formula	case	theory	remark	forward activation barrier from the adsorbed reactant [eV]
surface reaction CH3_ads → CH2_ads + H_ads on single-crystal Ru(0001)	-	r2SCAN+rVV10//rev-vdW-DF2	the same calculation in rev-vdW-DF2 missed its lab check	0.43
*MoOCl4 → *MoCl4 + *O on Mo(110) predosed with chlorine to 8.0 atoms nm⁻²	periodic surface cell of 1.12 square nanometres	optB88-vdW//rev-vdW-DF2	the same calculation in rev-vdW-DF2 missed its lab check on clean surfaces' barriers; the layer rearranges into a higher form than its reference, and a lower one may exist; an adsorbed state may be short-lived	0.43